Computed values

Crystal; Symmetry; Theory; Result
DyRhIn5; P4/mmm; r²SCAN; "field gradient Vzz (Rh) -0.12 ×10²¹ V/m²; field gradient's asymmetry (Rh) 0.00"
tetragonal CoZr2H5; P4/ncc; r²SCAN; "field gradient Vzz (Zr) -1.28 ×10²¹ V/m²; field gradient's asymmetry (Zr) 0.59; quadrupole coupling size (Zr) 5.45 MHz; highest NQR line (Zr) 1.54 MHz; field gradient Vzz (Co) 0.09 ×10²¹ V/m²; field gradient's asymmetry (Co) 0.00"
monoclinic Zn2LiNaH6; C2/c; r²SCAN; "field gradient Vzz (Na) 0.47 ×10²¹ V/m²; field gradient's asymmetry (Na) 0.45; quadrupole coupling size (Na) 1.19 MHz; highest NQR line (Na) 0.613 MHz; field gradient Vzz (Li) -0.175 ×10²¹ V/m²; field gradient's asymmetry (Li) 0.24"
monoclinic PuLaN2I; P21/m; r²SCAN; "field gradient Vzz (La) 11.4 ×10²¹ V/m²; field gradient's asymmetry (La) 0.35; quadrupole coupling size (La) 56.7 MHz; highest NQR line (La) 12.0 MHz; field gradient Vzz (I) -8.35 ×10²¹ V/m²; field gradient's asymmetry (I) 0.21"